Simulation summary

When hexagonal VNbS4 (space group #187) is calculated with optB86b-vdW (remark: doubtful), the spin polarization near the Fermi level is -18.45 %.
We ran DFT (PBEsol) on orthorhombic Fe3Co7 (space group #38) (-1% biaxial strain in the (001) plane) (remark: doubtful) and found that its spin polarization near the Fermi level is -24.26 % and its energy relative to the unstrained structure is 2.523 meV atom⁻¹.
When hexagonal Ba2Mn2Sb2O (space group #194) (-1.5% uniaxial strain along [0001]) is calculated with DFT (PBE), the spin polarization near the Fermi level is -22.04 %, the highest spin magnetic moment among all atomic sites is 4.135 Bohr magnetons, the energy relative to the unstrained structure is 1.183 meV atom⁻¹ and the uniaxial normal stress (compression negative) is -0.828 GPa.
When TiVO4 (space group Pc) is calculated with DFT (r2SCAN), the spin polarization near the Fermi level is 99.39 % and the highest spin magnetic moment among all atomic sites is 1.012 Bohr magnetons.
When trigonal CrMnSe2 (space group #164) is calculated with DFT (LDA) (remark: not the ground state), the spin polarization near the Fermi level is -10.91 %.
When magnetite (Fe3O4) (space group Fd-3m) is calculated with DFT (PBE) (remark: doubtful: the average over energy may be far from the value at the Fermi level itself, and can even change the other way), the spin polarization near the Fermi level is -74.42 %.
We ran LAK on HfNb2TiO8 (space group Cmm2) (+1.5% biaxial strain in the (010) plane) (remark: doubtful) and found that its spin polarization near the Fermi level is 91.99 %.
We ran DFT (PBE) on tetragonal BaCaMn2Bi4 (space group #99) (+1% biaxial strain in the (100) plane) (remark: not the ground state) and found that its spin polarization near the Fermi level is -16.55 % and its highest spin magnetic moment among all atomic sites is 3.851 Bohr magnetons.
When trigonal EuSnN2 (space group #156) (-0.8% biaxial strain in the (0001) plane) is calculated with DFT (r2SCAN) (remark: doubtful), the spin polarization near the Fermi level is 84.67 %.
When tetragonal SrCaIrO4 (space group #107) is calculated with DFT (PBE) (remark: doubtful), the spin polarization near the Fermi level is -16.78 %.
We ran DFT (LDA) on tetragonal Ba3Ru2O7 (space group #139) (+2% uniaxial strain along [001]) and found that its spin polarization near the Fermi level is -0.29 %.
When trigonal Co2CuIn (space group #156) (on the lattice of Co2CuAl) is calculated with DFT (PBE) (remark: doubtful), the spin polarization near the Fermi level is -56.14 %.